First-principles data

Q: What does SevenNet-l3i5+D3(BJ) (machine-learned potential) give for half-Heusler PdScSb (+0.75% (110) biaxial strain)?
A: The softest optical mode frequency at q = 0 (negative if unstable) is 168.6 cm^-1.